Relaxed structures from a DFT study of the aqueous cleavage of the Si-N bond of Si(NH2)F2-N(SiH3)2 (a cluster model of silicon nitride) by HF with H3PO4; 3 further explicit waters, its parts already together

They can include metastable forms and fragments. Learned potentials proposed many of the starting structures.

The reactants' complex (3 F, 18 H, 2 N, 7 O, 1 P and 3 Si atoms, singlet), relaxed in B3LYP-D4 in a continuum of water:
34
pbc="F F F"
N 1.948 -0.519 1.794
Si 2.271 -1.763 0.563
F 3.303 -1.078 -0.435
F 3.049 -2.905 1.346
N 0.902 -2.283 -0.239
Si 0.54 -1.723 -1.887
Si -0.212 -3.497 0.423
F -0.129 -1.534 3.261
O -1.658 -0.133 2.121
P -1.337 0.834 1.002
O -2.127 2.167 1.332
O -1.985 0.227 -0.311
O 0.13 1.135 0.777
O 0.556 2.837 -1.275
O -1.542 1.597 -2.513
O -1.531 4.232 -0.176
H 1.298 0.239 1.392
H 2.791 -0.073 2.18
H -0.892 -2.008 -2.116
H 1.361 -2.478 -2.862
H 0.837 -0.282 -1.993
H -1.528 -2.884 0.69
H 0.389 -4.033 1.661
H -0.364 -4.57 -0.587
H 1.394 -0.915 2.587
H -0.812 -0.906 2.747
H -1.918 2.96 0.74
H -1.817 0.74 -1.165
H 1.474 3.054 -1.491
H 0.572 2.199 -0.516
H -1.31 1.024 -3.259
H -0.707 2.064 -2.27
H -2.205 4.381 -0.857
H -0.741 3.896 -0.663

The products' complex (3 F, 18 H, 2 N, 7 O, 1 P and 3 Si atoms, singlet), relaxed in B3LYP-D4 in a continuum of water:
34
pbc="F F F"
N -1.64 1.983 3.264
Si -0.227 1.568 2.013
F 1.064 1.247 0.974
F 0.544 0.825 3.24
N 1.523 0.203 -2.126
Si 1.999 -0.712 -3.549
Si 1.19 1.929 -2.186
F 0.017 3.169 1.867
O -2.252 -2.639 -0.269
P -0.778 -2.357 -0.704
O -0.745 -0.807 -1.055
O -0.354 -3.214 -1.833
O 0.066 -2.529 0.614
O 2.283 -1.177 0.674
O -3.077 -1.251 1.752
O -1.343 0.779 1.106
H -2.073 1.137 3.652
H -1.312 2.535 4.064
H 3.141 -0.083 -4.262
H 0.843 -0.769 -4.473
H 2.385 -2.07 -3.108
H -0.095 2.247 -1.524
H 1.087 2.285 -3.623
H 2.284 2.703 -1.555
H 2.938 -1.453 1.333
H -2.606 -2.112 0.532
H -2.396 2.522 2.827
H 0.107 -0.471 -1.507
H 1.989 -0.283 0.944
H 0.957 -2.042 0.645
H -2.545 -0.43 1.628
H -4.003 -0.977 1.661
H -1.047 0.312 0.291
H 2.074 -0.07 -1.304

An intermediate (3 F, 18 H, 2 N, 7 O, 1 P and 3 Si atoms, singlet), relaxed in B3LYP-D4 in a continuum of water:
34
pbc="F F F"
N -1.251 1.226 0.059
Si -1.715 0.065 1.433
F -1.411 1.329 2.515
F -3.292 0.076 1.837
N -0.542 -0.973 2.158
Si 0.353 -0.402 3.556
Si -0.265 -2.579 1.503
F -2.065 -1.077 0.196
O 3.502 0.184 -2.066
P 2.027 0.216 -1.993
O 1.447 0.399 -0.532
O 1.382 -1.132 -2.474
O 1.449 1.389 -2.869
O 2.396 2.276 0.967
O -1.236 -1.256 -2.407
O -1.139 1.392 -3.132
H -0.308 0.966 -0.294
H -1.877 1.182 -0.754
H -0.527 -0.1 4.709
H 1.177 0.792 3.25
H 1.277 -1.487 3.965
H 0.261 -2.543 0.12
H 0.753 -3.235 2.357
H -1.488 -3.416 1.538
H -1.195 2.206 0.356
H -1.583 -1.307 -1.492
H 1.867 1.134 0.034
H 0.375 -1.206 -2.434
H 3.359 2.384 0.899
H 2.236 2.037 1.895
H -1.332 0.436 -2.987
H -1.646 -1.986 -2.897
H 0.437 1.424 -2.974
H -1.423 1.584 -4.039

An intermediate (3 F, 18 H, 2 N, 7 O, 1 P and 3 Si atoms, singlet), relaxed in B3LYP-D4 in a continuum of water:
34
pbc="F F F"
N 1.896 3.294 1.211
Si 0.725 2.193 0.158
F 1.614 2.61 -1.221
F -0.3 3.513 -0.089
N -0.406 1.061 -0.996
Si -2.048 1.754 -1.324
Si 0.425 0.449 -2.489
F 1.764 0.864 0.416
O 1.437 -1.661 1.243
P -0.07 -1.749 1.733
O -0.344 -0.547 2.687
O -0.968 -1.448 0.474
O -0.3 -3.065 2.374
O -0.633 -5.173 0.625
O -0.988 -3.291 -1.29
O -0.16 1.719 1.579
H 2.591 3.787 0.641
H 1.379 4.01 1.732
H -2.811 0.675 -1.993
H -1.908 2.9 -2.239
H -2.689 2.1 -0.044
H -0.4 -0.687 -2.962
H 0.408 1.523 -3.499
H 1.78 -0.022 -2.166
H -0.473 -4.49 1.32
H 1.674 -0.777 0.873
H 2.416 2.746 1.904
H -0.273 0.394 2.252
H -0.814 -4.078 -0.708
H 0.182 -5.697 0.591
H -0.961 -2.166 -0.27
H -0.224 -3.228 -1.885
H -0.922 2.276 1.79
H -0.599 0.212 -0.429

An intermediate (3 F, 18 H, 2 N, 7 O, 1 P and 3 Si atoms, singlet), relaxed in B3LYP-D4 in a continuum of water:
34
pbc="F F F"
N 0.253 2.507 0.557
Si -0.406 1.181 -0.645
F -0.561 2.332 -1.86
F 1.193 0.882 -1.136
N -1.061 -0.182 -1.874
Si 0.231 -0.845 -2.978
Si -2.016 -1.525 -1.09
F -1.999 1.506 -0.145
O -0.919 -0.75 2.89
P 0.291 -0.506 1.922
O 0.884 -1.95 1.793
O -0.304 -0.105 0.549
O 1.274 0.507 2.419
O -2.869 0.886 2.391
O 3.394 0.645 0.612
O 3.06 -2.062 0.411
H -0.497 3.085 0.949
H 0.757 2.081 1.352
H -0.479 -1.797 -3.865
H 0.799 0.255 -3.774
H 1.216 -1.575 -2.164
H -2.859 -1.028 0.005
H -2.87 -2.055 -2.178
H -1.055 -2.56 -0.67
H 2.838 -2.265 -0.512
H -1.71 -0.125 2.741
H 0.906 3.144 0.092
H 2.833 0.875 -0.15
H 3.303 -1.1 0.414
H -3.734 0.447 2.366
H 2.755 0.672 1.361
H -1.719 0.32 -2.488
H 1.744 -2.021 1.243
H -2.673 1.127 1.461

An intermediate (3 F, 18 H, 2 N, 7 O, 1 P and 3 Si atoms, singlet), relaxed in B3LYP-D4 in a continuum of water:
34
pbc="F F F"
N -1.191 3.145 1.347
Si -0.04 1.953 0.323
F 0.032 3.179 -0.828
F 1.242 2.554 1.242
N 1.043 0.815 -0.641
Si 1.034 1.043 -2.384
Si 2.617 0.442 0.041
F -1.466 1.301 -0.328
O -0.724 -3.81 0.369
P -1.064 -2.32 0.051
O -1.407 -1.497 1.255
O -2.244 -2.483 -0.961
O 0.175 -1.736 -0.713
O 1.219 -4.164 2.044
O -2.896 -0.243 -2.053
O -0.294 0.715 1.714
H -1.495 2.74 2.237
H -0.716 4.025 1.568
H 1.838 2.212 -2.821
H 1.648 -0.161 -3.001
H -0.345 1.176 -2.898
H 3.198 -0.674 -0.749
H 2.48 -0.009 1.445
H 3.577 1.571 -0.023
H 0.406 -0.739 -0.616
H 0.035 -3.944 1.034
H -2.04 3.388 0.828
H 0.443 0.582 2.332
H 1.067 -3.664 2.863
H 2.049 -3.809 1.688
H -2.373 0.394 -1.522
H -2.537 -0.174 -2.952
H -0.744 -0.195 1.528
H -2.528 -1.614 -1.421

An intermediate (3 F, 18 H, 2 N, 7 O, 1 P and 3 Si atoms, singlet), relaxed in B3LYP-D4 in a continuum of water:
34
pbc="F F F"
N -1.444 2.889 0.49
Si -0.181 1.577 -0.122
F 0.004 2.486 -1.525
F 1.047 2.414 0.66
N 1.082 0.275 -0.807
Si 1.191 0.217 -2.616
Si 2.71 0.303 -0.015
F -1.459 0.695 -0.786
O -0.626 -3.978 1.495
P -0.877 -2.696 0.565
O -1.431 -1.636 1.491
O -2.009 -3.229 -0.42
O 0.358 -2.319 -0.203
O 0.875 1.122 3.598
O -2.532 -1.395 -2.247
O -0.417 0.632 1.383
H -1.871 2.637 1.388
H -1.01 3.808 0.616
H -0.154 0.262 -3.211
H 2.053 1.325 -3.068
H 1.838 -1.076 -2.934
H 3.435 -0.87 -0.555
H 2.547 0.164 1.441
H 3.418 1.537 -0.403
H 0.71 -0.681 -0.546
H -0.224 -4.734 1.035
H -2.214 3.016 -0.176
H 0.11 0.818 2.221
H 0.511 0.609 4.338
H 1.801 0.84 3.532
H -2.147 -0.603 -1.822
H -2.017 -1.514 -3.061
H -0.858 -0.32 1.419
H -2.219 -2.576 -1.158
